Computed values

MACE-MPA-0+D3(BJ) (machine-learned potential) gives a neutral phosphorus vacancy in a sheet of ZnPS3 (30-atom host supercell, chemical potentials taken from the elemental phases) an E_form of 1.48 eV.
r²SCAN+D3(BJ)-ATM gives a neutral mercury interstitial in Hg2Cd4S3Se3 (space group Pmm2) (24-atom host supercell, chemical potentials taken from the elemental phases) an E_form of 1.87 eV.
WC predicts that a neutral fluorine vacancy in CaH2F4 (space group Fddd) (28-atom host supercell, chemical potentials taken from the elemental phases) has an E_form of 6.65 eV.
LDA predicts that a neutral chromium antisite on the hafnium site in ordered Hf0.5Ti0.5Cr2 (space group F-43m) (24-atom host supercell, chemical potentials taken from the elemental phases) (remark: doubtful: it includes the strain energy of another functional's geometry) has an E_form of 1.90 eV.
vdW-DF2 predicts that a neutral Sb vacancy (8-fold site) in La3ZrSb5 (space group P63/mcm) (36-atom cell, from the pure elements) (remark: doubtful: it includes the strain energy of another functional's geometry) has an E_form of 0.84 eV.
r2SCAN predicts that a neutral Zn vacancy (13-fold site) in HfPdZn4 (space group P4/mmm) (24-atom cell, from the pure elements) has an E_form of 1.38 eV.
r2SCAN gives a neutral ruthenium vacancy (6-fold site) in Ru7Hf4Si6 (space group Im-3m) (34-atom host supercell, chemical potentials taken from the elemental phases) an E_form of 4.63 eV.
LDA predicts that a neutral silicon vacancy in Co2CaSiP (space group I4mm) (25-atom host supercell, chemical potentials taken from the elemental phases) (remark: doubtful: it includes the strain energy of another functional's geometry) has an E_form of 3.10 eV.
SevenNet-0 (machine-learned potential) gives a neutral silver antisite on the platinum site in Sn4AgPt2 (space group R-3m) (28-atom host supercell, chemical potentials taken from the elemental phases) an E_form of 1.49 eV.
MEAM (force field) gives the neutral vacancy in rhodium (Rh) (27-atom host supercell, chemical potentials taken from the elemental phases) an E_form of 2.70 eV. Experimentally, Rh (Fm-3m) has a vacancy formation energy of 1.71 eV.
r²SCAN+SOC gives a neutral magnesium antisite on the calcium site (4-fold site) in AgMgCa4 (space group P4/mmm) (24-atom host supercell, chemical potentials taken from the elemental phases) (remark: doubtful: it includes the strain energy of another functional's geometry) an E_form of 0.17 eV.
vdW-DF2 gives a neutral oxygen vacancy (site 1 of 4) in WSn3Cd3O12 (space group R3) (38-atom host supercell, chemical potentials taken from the elemental phases) (remark: doubtful: it includes the strain energy of another functional's geometry) an E_form of 2.67 eV.
HSE06 predicts that a neutral oxygen vacancy (next to 2 Cr) in BiCr2WO8 (space group Cmmm) (24-atom host supercell, chemical potentials taken from the elemental phases) (remark: doubtful: it includes the strain energy of another functional's geometry) has an E_form of 0.65 eV.
r2SCAN gives a neutral tin vacancy (next to 12 Ag) in Sn3CuAg11Sb (space group Pmm2) (32-atom host supercell, chemical potentials taken from the elemental phases) an E_form of 1.02 eV.
r²SCAN+D3(BJ) gives a neutral gallium antisite on the aluminum site (site 1 of 2) in Al2Ga6P3As5 (space group Pm) (32-atom host supercell, chemical potentials taken from the elemental phases) an E_form of 0.32 eV.
MACE-MPA-0 (machine-learned potential) gives a neutral calcium vacancy in Al3RhCa2 (space group P6_3/mmc) (36-atom host supercell, chemical potentials taken from the elemental phases) an E_form of 1.87 eV.
SevenNet-0 (machine-learned potential) predicts that a neutral indium vacancy (site 1 of 2) in In3YTe4 (space group R-3m) (32-atom host supercell, chemical potentials taken from the elemental phases) has an E_form of 0.48 eV.
PET-OMat-S (machine-learned potential) predicts that a neutral Ti vacancy (13-fold site) in Ti2Ru (space group P4/mmm) (24-atom cell, Ti-rich) has an E_form of 2.85 eV.
PBEsol gives a neutral aluminum antisite on the titanium site (site 2 of 3) in Al5CoTaTi3 (space group P4mm) (40-atom host supercell, chemical potentials taken from the elemental phases) an E_form of 0.39 eV.
HSE06 gives the neutral carbon interstitial in WV (space group Fd-3m) (V-rich limit, 32-atom supercell) (remark: doubtful: it includes the strain energy of another functional's geometry) an E_form of -0.15 eV.
PBEsol gives a neutral palladium antisite on the gold site (next to 5 Au and 5 Zr) in Au3PdZr2 (space group P4mm) (24-atom host supercell, chemical potentials taken from the elemental phases) an E_form of -0.41 eV.
SCAN+rVV10 predicts that a neutral oxygen vacancy (4-fold site) in HfLi2TeO6 (space group R3) (70-atom host supercell, chemical potentials taken from the elemental phases) (remark: doubtful: it includes the strain energy of another functional's geometry) has an E_form of 3.34 eV.
r²SCAN+rVV10 predicts that a neutral Mo-on-W antisite (site 2 of 4) in W4MoS7Se3 (space group Cm) (30-atom cell, from the pure elements) has an E_form of -0.35 eV.
r2SCAN gives a neutral sulfur antisite on the tin site in SnPbSTe (space group P-1) (32-atom host supercell, chemical potentials taken from the elemental phases) an E_form of 1.36 eV.